Calculations on AlBN2 (C2/m) (at 1.5 GPa) with HSE06@PBE yield a calculated direct band gap of 4.371 eV.